At the r²SCAN level, Fe2MnAl [P4/mmm] shows a V/N of 13 Å3/atom. At the r2SCAN+rVV10 level, NiBSb₂ [P-4m2] shows a V/N of 18 Å3/atom. At the r²SCAN level, Al₂ZrN₃ [P6₃mc] shows a V/N of 11 Å3/atom. According to r2SCAN+rVV10, La₂PNSe₄ [P2₁] has a V/N of 23 Å3/atom. According to r²SCAN, NbVO₅ [P4₂/m] has a V/N of 12 Å3/atom. At the r²SCAN level, ordered Ga₀.₂Al₀.₈N [Pmmm] shows a V/N of 11 Å3/atom. According to r2SCAN+rVV10, Ir₃BSb [P2₁/m] has a V/N of 15 Å3/atom. At the r2SCAN+rVV10 level, Zn2BeTe3 [P31] shows a V/N of 26 Å3/atom.